DFT results

Compound, Symmetry, System, Theory, Remark, Electron effective mass [m₀]
NbVO5, P4/nmm, -, DFT (PBEsol), doubtful, 0.92
CI2Se4, No. 33, -, r2SCAN+D3(BJ), doubtful: it relaxed to a cell whose proportions differ from the given one's by over 8%, 0.51
WSO6, No. 65, -, r2SCAN meta-GGA, -, 0.55
InGa3Al3As7, No. 160, -2.25% biaxial strain in the (0001) plane, DFT (PBEsol), -, 0.05
yttrium disilicate, No. 227, "+1% uniaxial strain along [110], other dimensions held", DFT (PBEsol), doubtful, 1.25
CClN, I4mm, -, rVV10, -, 0.89
BaMgBiF, No. 129, -, SOGGA, -, 0.32
B2Al3N4P, I-4m2, -, DFT-LDA, -, 0.39
InGaSeTe, P-6m2, -, HSE06+D3(BJ), -, 0.10
C3H6N6O5, P21/c, at 6 GPa, r2SCAN meta-GGA, doubtful, 4.92
Sn2S3Se, C2/m, "+2% biaxial strain in the (001) plane, other dimensions held", rev-vdW-DF2, doubtful, 0.42
chrysene (C18H12), -, at 2 GPa, SCC-DFTB+LJ (tight binding), doubtful, 4.73